Computed values

ωB97X-D3(BJ) predicts that the gas-phase ligand exchange Cu(iPr-amd) + SiCl4 → CuCl + SiCl3N(C(CH3)(NCH(CH3)2))(CH(CH3)2) (iPr-amd: N,N'-diisopropylacetamidinate) has a Cu-Cl distance (new bond, first product) of 2.08 Å, a Cu-Cl Mayer BO (bond formed, product 1) of 0.94, a partial atomic charge (Hirshfeld) on Cu in product 1 of 0.42 e, a Si-N bond length in the second product (bond formed by the reaction) of 1.79 Å, a Mayer bond order (MBO) of the newly formed Si–N bond in the second product of 1.63 and a Hirshfeld atomic charge of Si in the second reaction product of 0.36 e.